Computed values

At the r2SCAN meta-GGA level, Sr7La2O10 (R-3m) shows a volume of 17.2 Å^3/atom.